Compound; Symmetry; Case; Theory; Remark; Electron affinity [eV]; measured
ordered Al₀.₅In₀.₅N(110); P4/mmm, #123; film thickness 8.8 Å; revTPSS; -; 3.16; -
wurtzite InSb(10-10); -; film thickness 4.0 Å; DFT-HSE06; -; 3.52; InSb (cubic, F-43m): electron affinity 4.59 eV
ordered Hf₀.₅Zr₀.₅O₂(100); Pmmn, #59; film thickness 3.6 Å; DFT-PBE; -; 2.53; -
AlGaNAs(11-20); P3m1, #156; film thickness 3.5 Å; DFT (LDA); -; 3.30; -
Li2TaNbO6; Amm2; (010) surface, 6.6 Å film; DFT (LDA); -; 4.25; -
VScAs₂Br₂; Pm, #6; free-standing 2D crystal, 1L; DFT (LDA); doubtful; 5.09; -
MoSe₂; -; free-standing 2D crystal; DFT-PBEsol; -; 3.79; -
tetragonal CaC₂(110); -; film thickness 16.2 Å; DFT-PBEsol; -; 3.80; -
zinc-blende SiGe; F-43m; (110) surface, 11.9 Å film, hydrogen-capped; PBE0@PBE; -; 2.88; -
SnBaF₆(11-20); R-3, #148; film thickness 7.6 Å; DFT-r2SCAN; -; 3.81; -
ordered W₀.₅Mo₀.₅Se₂; Pmma, #51; free-standing 2D crystal, 2L; PBE0@PBE; -; 3.23; -
N-phase NbNaO₃(11-20); -; film thickness 11.0 Å; DFT (LDA); -; 4.25; -